First-principles data

## CuAlSeTe in I212121
DD-r2SCANH results
calculated largest spacing between adjacent energy levels near the Fermi level: 1.991 eV
calculated gap between the highest occupied and lowest unoccupied levels: 1.991 eV